one Fe atom on free-standing pristine monolayer 1T-PtSe2 by r²SCAN+rVV10 (remark: this method missed its lab check; may not be converged) -> energy of the transition state for crossing the sheet, with the free atom as zero -2.05 eV, saddle-point energy for Fe permeation through the sheet, relative to bulk Fe 2.84 eV